Compound	Symmetry	Theory	Remark	Mixing energy relative to Hf2Ga and Hf2Al in the I4/mcm structure [meV/atom]
Hf8Al3Ga	P422	RPBE	doubtful: it includes the strain energy of another functional's geometry	-0.079